{"formula": "rhombohedral CrAuF6", "sg": "R-3, No. 148", "case": "Mn incorporated on the Cr sublattice, 1 in 4", "xc": "DFT (PBEsol)", "calculated largest spacing between adjacent energy levels near the Fermi level [eV]": 0.729, "calculated HOMO-LUMO gap [eV]": 0.000}
{"formula": "scheelite-type calcium wolframate", "case": "Sn incorporated on the Ca sublattice, 1 in 8", "xc": "HISS", "calculated largest spacing between adjacent energy levels near the Fermi level [eV]": 4.567, "calculated HOMO-LUMO gap [eV]": 4.567}